Computed values

crystal  symmetry  case  theory  remark  result
PtSrRa2O6  Fm-3m  Y incorporated on the Ra sublattice, site fraction 1/8  HSE06  doubtful: the cells may be in different spin or electronic states, so their differences needn't come from the stated change  density of states N(E) averaged over approximately E_F ± 0.4 eV 0.471 states/eV per atom
Co2La2Si  R-3m  -  LDA  -  density of states N(E) averaged over approximately E_F ± 0.4 eV 1.072 states/eV per atom
AgLa2Sr  P4mm  -  r2SCAN  -  density of states N(E) averaged over approximately E_F ± 0.4 eV 1.163 states/eV per atom
Y2MnAuC  P4/mmm  O substituting for C, 1 in 6  SOGGA  -  density of states N(E) averaged over approximately E_F ± 0.4 eV 0.658 states/eV per atom; net magnetic moment of the simulation cell (spin only) 0.001 μB; largest local magnetic moment (spin contribution) 2.951 μB
CrPt2Au  P4/mmm  -  r2SCAN  -  density of states N(E) averaged over approximately E_F ± 0.4 eV 0.769 states/eV per atom; spin polarization around the Fermi energy 56.96 %; largest local magnetic moment (spin contribution) 3.428 μB
CaRh6As4  P-6m2  neutral H interstitial, 33-atom cell  HSE06  -  density of states N(E) averaged over approximately E_F ± 0.4 eV 0.342 states/eV per atom
PtAgBi2O6  R3  neutral H interstitial, 30-atom cell  OFR2  doubtful: the average over energy may be far from the value at the Fermi level itself, and can even change the other way  density of states N(E) averaged over approximately E_F ± 0.4 eV 0.310 states/eV per atom
PtCo2Hf5  Fmmm  Ag incorporated on the Pt sublattice, site fraction 1/4  HSE12s  -  density of states N(E) averaged over approximately E_F ± 0.4 eV 0.694 states/eV per atom
Ti2Si3Nb2C7  Cm  Mo incorporated on the Nb sublattice (site 2 of 2), site fraction 1/6  HSE06  -  density of states N(E) averaged over approximately E_F ± 0.4 eV 0.230 states/eV per atom
Pt2GeSi  Pmc21  -  HSE12  -  density of states N(E) averaged over approximately E_F ± 0.4 eV 0.190 states/eV per atom
Y6PAs5  C2/m  Sr incorporated on the Y sublattice (site 1 of 2), site fraction 1/18  OFR2  -  density of states N(E) averaged over approximately E_F ± 0.4 eV 0.159 states/eV per atom
Sc4SbTe3  C2/m  Se incorporated on the Te sublattice (site 1 of 2), site fraction 1/18  r²SCAN+D3(BJ)+SOC  -  density of states N(E) averaged over approximately E_F ± 0.4 eV 0.685 states/eV per atom